Calculated properties

[HSE06 hybrid DFT] K2 Na1 Nb1 O4(100) surface (I-4, #82), slab thickness = 5.7 Å: electron affinity = 0.70 eV
[TM] S2 Sb1 (C2/m, #12), two-dimensional (2D) nanosheet, layer count 2: ionization energy = 4.84 eV
[r2SCAN meta-GGA] Ag4 Ba3 In2 (C2/m, #12): density of states within about 0.4 eV of the Fermi level = 0.643 states/eV per atom
[DFT (PBEsol)] corundum-type V2O3, Sn_V, substituted fraction x = 1/16 (remark: doubtful: the cells may be in different spin or electronic states, so their differences needn't come from the stated change): density of states within about 0.4 eV of the Fermi level = 0.667 states/eV per atom, spin polarisation near the Fermi level = 29.46 %, net spin moment of the cell = 8.983 μB, largest spin moment on one atom = 1.155 μB
[HSE06 hybrid DFT] Cs4Bi2O5 (Cm): formation energy = -1.31 eV/atom
[HSE06 hybrid DFT] ScZn3AlO6 (R3m), neutral Al-on-Zn antisite (site 2 of 3), 33-atom cell: calculated gap between filled and empty levels = 0.000 eV
[DFT (PBEsol)] ordered In0.75Ga0.25P0.25As0.75 (P1, #1), V_In^{×} (next to 2 As and 2 P), 32-atom cell, μi = μi(pure element): formation energy = 3.57 eV
[HSE06 hybrid DFT] Cd1 Pb1 Rb2 (Cmcm, #63), In_Pb, substituted fraction x = 1/8: substitution energy = 0.69 eV
[DFT-LDA] Ag1 Ca2 Pd2(100) surface (Immm, #71), slab thickness = 8.9 Å: work function = 3.60 eV
[r2SCAN+D3(BJ)-ATM+SOC] Ba1 Rh6 Si4 (P-6m2, #187), Sn_Si (9-fold site), 12.5% Sn substitution: density of states within about 0.4 eV of the Fermi level = 0.343 states/eV per atom
[r2SCAN meta-GGA] O6 Se1 W1 (P312, #149): energy of mixing from SeO3 and WO3 in the P6322 structure = -36.93 meV/atom
[r2SCAN meta-GGA] stannite Cu2ZnSiTe4, vanadium replacing silicon, substituted fraction x = 1/4 (remark: doubtful: the moment doesn't fit the electron count, so bands are partly filled on this k-mesh): net spin moment of the cell = 1.755 μB, largest spin moment on one atom = 2.030 μB
[DFT-LDA] As2 Ga6 P3 Sb1 (Cm, #8), V_Ga^{×} (site 1 of 6), 36-atom cell, μi = μi(pure element) (remark: doubtful: it includes the strain energy of another functional's geometry): formation energy = 3.45 eV
[HSE06 hybrid DFT] InAl2P2Sb (Cm), N substituting for P (next to 3 Al and 1 In), 1 in 12: calculated widest gap near the Fermi level = 1.034 eV, calculated gap between filled and empty levels = 1.034 eV
[DFT (PBEsol)] Ba1 Ga2 Ir1 (P63/mmc, #194), Zn_Ga, substituted fraction x = 1/16: substitution energy = 0.60 eV
[MS0] SrAuZnSi2 (I-4m2), neutral Sr vacancy, 25-atom cell, from the pure elements (remark: doubtful: it includes the strain energy of another functional's geometry): formation energy = 3.38 eV
[r2SCAN meta-GGA] ScNbPt2Sn2 (Pmn21): lattice constant a = 4.450 Å, lattice constant b = 8.913 Å, lattice constant c = 6.299 Å
[rVV10] Pt1 S5 Sn3 Te3 (Cm, #8): lattice constant a = 24.89 Å, lattice constant b = 3.871 Å, lattice constant c = 6.697 Å
[GAM] UO3 (P212121), P substituting for O (site 1 of 3), 1 in 24 (remark: doubtful: it includes the strain energy of another functional's geometry): substitution energy = 4.23 eV
[PET-OMAD-S (machine-learned potential)] Pt2 Rh1 Sn4 (R-3m, #166): formation energy = -0.50 eV/atom
[HSE06 hybrid DFT] F4 Mg1 Mn1 (C2/c, #15): calculated band gap = 5.26 eV
[SCAN+rVV10] Al6 Co1 La1 (P4/mmm, #123): density of states within about 0.4 eV of the Fermi level = 0.364 states/eV per atom
[r2SCAN meta-GGA] Co1 P1 Pd1 (P4/nmm, #129), Ni_Co, substituted fraction x = 1/8: substitution energy = 0.21 eV
[r2SCAN meta-GGA] Ir5 Ta1(100) surface (Cmmm, #65), slab thickness = 7.7 Å: mean distance to the nearest neighbour = 2.641 Å, distance between the film's outermost nuclei = 5.737 Å, shortest distance between two atoms = 2.616 Å